Task: estimate the harmonic transition-state theory on rev-vdW-DF2 result for the reaction Rh(MeCp)(chd)* → Rh(cyclo[C(CH2)CHCHCHCH])(chd)* + H* on Rh(111) precovered with 7.6 CO per nm² (1.57 nm² cell, chd: 1,3-cyclohexadiene) (remark: this method missed its lab check on clean surfaces' barriers; may be too fast, as any rise to the separated fragments isn't counted).
Answer: log10 k_fwd (s⁻¹) at 200 °C 10.2, log10 k_fwd (s⁻¹) at 300 °C 10.6 and log10 k_fwd (s⁻¹) at 400 °C 11.0

Task: estimate the r²SCAN ΔSCF on r²SCAN+rVV10 geometries result for an S atom (bonded to H and C, and to Ge of the surface) of intact adsorbed MeSH on bare Ge(100), with buckled dimers (p(2×2)) (coverage 0.78 per nm²) (remark: not checked against measurements).
Answer: initial-state part of the S 2p3/2 shift (relative to S bonded to H and C in gaseous MeSH) 2.51 eV

Q: What does harmonic transition-state theory on optB88-vdW//rev-vdW-DF2 give for the elementary step AlH(N(CH3)2)(ads) → Al(N(CH3)2)(ads) + H(ads) on Ni2Al3(10-11) with Al termination (remark: the same calculation in rev-vdW-DF2 missed its lab check on barriers; an earlier saddle may be higher)?
A: The log10 k_fwd (s⁻¹) at 200 °C is 7.8, the log10 k_fwd (s⁻¹) at 300 °C is 8.7, the log10 k_fwd (s⁻¹) at 400 °C is 9.4 and the log10 of the backward rate constant in site⁻¹ s⁻¹ at 300 °C and unit coverages is 9.4.

Q: What does HISS give for the point defect In_i in zinc blende indium phosphide [F-43m] (total magnetic moment 1 μB for q = +2 and 0 μB for q = +1) (remark: this method missed its lab check)?
A: The transition level ε(+1/+2) measured from the VBM is 1.06 eV and the transition level ε(+1/+2) measured down from the CBM is 0.67 eV.

Q: What does DFT (r2SCAN) give for a Zn atom (with a share of the trapped electrons; neighbours O at 2.01, 2.04 and 2.08 Å; nearest metal Zn at 2.66 Å; 1.73 Å from the defect) at an O vacancy (charge 0; the missing O was bonded to 1 Ga and 3 Zn; nearest metals Zn at 1.7 Å, Zn at 1.7 Å, Zn at 1.9 Å, Ga at 2.1 Å and Ga at 3.3 Å) in amorphous 1:3:6 indium-gallium-zinc oxide (remark: such values missed their lab check; a learned potential made the glass)?
A: The C_Q (e²qQ/h) of ⁶⁷Zn is 11.8 MHz and the asymmetry parameter of the nuclear quadrupole interaction is 0.30.

Task: estimate the DFT (r2SCAN) result for an O atom (bonded to 2 In and 2 Zn; 3.09 Å from the defect) at an O vacancy holding one H (charge -1; as H on metal; the missing O was bonded to 1 In, 1 Ga and 1 Zn; nearest metals Zn at 1.5 Å, In at 2.1 Å, Ga at 2.5 Å, Zn at 3.3 Å and Zn at 3.4 Å) in amorphous In-Ga-Zn oxide (In:Ga:Zn = 5:1:3) (remark: not checked against measurements; a learned potential made the glass; it may ionize in a larger cell; metals trap two of the electrons, and in HSE06 such forms are almost never as stable as charge +1; without the cell's charged background, about 0.2 eV higher per unit of positive charge; with the core hole its sign may differ).
Answer: initial-state contribution to the O 1s binding energy shift from the average over O atoms in the defect-free film -0.01 eV and ΔE_B(O 1s, initial state) with respect to the same site in the defect-free cell -0.29 eV

Q: What does DFT (r2SCAN) give for cleavage on the (100) plane of AlP [F-43m] (cut between atomic planes 1.37 Å apart, with Al outermost on one side and P on the other) (remark: on a k-mesh that may miss the band edges)?
A: The calculated band-gap energy at an unrelaxed cleavage opening of 1.05 Å is 0.00 eV, the calculated band-gap energy at an unrelaxed cleavage opening of 1.4 Å is 0.00 eV, the calculated band-gap energy at an unrelaxed cleavage opening of 1.9 Å is 0.00 eV, the calculated band-gap energy at an unrelaxed cleavage opening of 2.6 Å is 0.00 eV and the calculated band-gap energy at an unrelaxed cleavage opening of 3.6 Å is 0.00 eV.

Task: estimate the HSE06 on r²SCAN geometries result for amorphous HfAl2O5 with one added Rh atom (in charge state +2, E_F = (E_VBM + E_CBM)/2, averaged over the most favourable site per cell) (remark: not checked against measurements; a learned potential made the glass; the glass settled further in some cells).
Answer: solution energy relative to a free Rh atom -2.25 eV